Cs$_2$Cu$_2$Sb$_2$Se$_5$ [P-1] / r2SCAN+rVV10 / electrons per atom (filled shells, Cs 5p) 6.0 / band centre from the valence band top (filled shells, Cs 5p) -8.91 eV / electrons per atom (filled shells, Cu 3d) 9.8 / band centre from the valence band top (filled shells, Cu 3d) -2.05 eV / electrons per atom (filled shells, Sb 5s) 1.8 / band centre from the valence band top (filled shells, Sb 5s) -9.37 eV
K$_2$ScSi$_4$O$_{10}$F [I4/m] / r2SCAN shifted to the HSE06 gap / refractive index at 589 nm (across c) 1.57 / refractive index at 589 nm (along c) 1.54
Na2CeSbS4 [P2/m], 121Sb Mössbauer spectrum / DFT-r2SCAN / isomer shift against InSb (Sb) -8.98 mm/s / quadrupole coupling (Sb) 0.56 mm/s / field gradient Vzz (Sb) -1.28 ×10²¹ V/m² / field gradient's asymmetry (Sb) 0.86
SrIr$_3$Si$_2$ [P6/mmm] / DFT-r2SCAN / reflectance (450 nm) 60 % / reflectance (550 nm) 58 % / reflectance (633 nm) 61 % / reflectance (650 nm) 63 %